Computed values

Within r2SCAN+rVV10, A15 V3Si (space group Pm-3n) is found to have an E_f of -0.52 eV atom⁻¹. As measured, V3Si (Pm-3n) has a formation enthalpy of -36.9 kcal/mol (298 K). Co1 Zn3 (space group I4/mmm) (double counting: fixed, kelvin: 600) was studied in r2SCAN+DMFT at 600 K with a fixed double counting, where its magnetic-ion share of the DMFT DOS at the gap edge where that share is smaller (0 if gapless or if a wide band sets the gap) equals 0.00 %. The (110) surface of Al1 Pm1 Si1 (space group I41md) was studied in r²SCAN, where its workfunction equals 3.88 eV. Co8 Nb8 O48 Sr15 Zn1 (space group P1) was studied in r2SCAN+U, where its crystal density equals 5.98 g/cm3 and its energy above the convex hull of competing phases equals 34 meV atom⁻¹. Within r2SCAN+DMFT at 600 K with a fixed double counting, Mn2 Si2 Th1 (space group I4/mmm) (double counting: fixed, kelvin: 600) is found to have a magnetic-ion share of the DMFT DOS at the gap edge where that share is smaller (0 if gapless or if a wide band sets the gap) of 0.00 %. Mg1 N2 Ti4 (space group Cmcm) was studied in r²SCAN (remark: the magnetic order is undecided), where its net spin moment equals 0.00 Bohr magnetons per atom. H at an interstitial site (H_i) in Al1 Cl4 Li1 (space group P21/c) was studied in r2SCAN, against HSE06's band edges, where its E_C − E_D equals 3.53 eV, its min(E_T − E_V, E_C − E_T) for the deepest defect level equals 3.53 eV, its acceptor ionization energy ΔE_A from the valence band edge equals 3.55 eV and its formation energy of H_i⁺ at the VBM equals -1.20 eV. Ti2InN MAX phase was studied in r2SCAN+rVV10, where its orientationally averaged coefficient of linear thermal expansion α_L at 300 K from fully quasiharmonic r²SCAN calculations equals 9.1 10⁻⁶/K and its r²SCAN fraction of the positive part of CTE(300 K) compensated by modes with γ_i < 0 equals 0.00 %.